{"formula": "WMoTe4", "sg": "Pmn21", "case": "sheet, 1 layer", "xc": "optB88-vdW", "density of states within about 0.2 eV of the Fermi level [states/eV per atom]": 0.189}
{"formula": "Ge2Si2TaW", "case": "slab model of the (100) surface, thickness t ≈ 8 Å (ordered-cell indices)", "xc": "rev-vdW-DF2", "remark": "doubtful", "density of states within about 0.2 eV of the Fermi level [states/eV per atom]": 0.685}
{"formula": "CdZnO2", "sg": "P4/mmm", "case": "(110) surface, 4.5 Å film", "xc": "PBEsol", "density of states within about 0.2 eV of the Fermi level [states/eV per atom]": 0.057}
{"formula": "TlBi", "sg": "F-43m", "case": "(110) surface, 9.7 Å film", "xc": "rVV10", "remark": "doubtful: the cells may differ in a second way, such as a distortion that only some of them made, so their differences needn't come from the stated change", "density of states within about 0.2 eV of the Fermi level [states/eV per atom]": 0.157}
{"formula": "Al4Ni3Pt", "sg": "No. 123", "xc": "WC", "density of states within about 0.2 eV of the Fermi level [states/eV per atom]": 0.409}
{"formula": "bcc Ta(001) surface", "case": "16.4 Å thick layer", "xc": "PBEsol", "density of states within about 0.2 eV of the Fermi level [states/eV per atom]": 1.132}
{"formula": "InTe(001) surface", "sg": "No. 225", "case": "18.5 Å thick layer", "xc": "PBE", "density of states within about 0.2 eV of the Fermi level [states/eV per atom]": 0.448}
{"formula": "RuSiTi", "case": "slab model of the (001) surface, thickness t ≈ 7 Å (ordered-cell indices)", "xc": "PBE", "density of states within about 0.2 eV of the Fermi level [states/eV per atom]": 1.064}
{"formula": "CaF2-type NiSi2(111) surface", "case": "9.3 Å thick layer", "xc": "PBEsol", "density of states within about 0.2 eV of the Fermi level [states/eV per atom]": 0.334}
{"formula": "O2Ru(001) surface", "sg": "No. 136", "case": "6.2 Å thick layer", "xc": "r²SCAN+rVV10", "density of states within about 0.2 eV of the Fermi level [states/eV per atom]": 0.570}
{"formula": "AgTh2", "case": "slab model of the (101) surface, ~9 Å thick, outermost Ag replaced by Hg", "xc": "r2SCAN", "density of states within about 0.2 eV of the Fermi level [states/eV per atom]": 1.285}
{"formula": "CNNbW(11-20) surface", "sg": "No. 156", "case": "8.7 Å thick layer", "xc": "PBEsol", "density of states within about 0.2 eV of the Fermi level [states/eV per atom]": 0.507}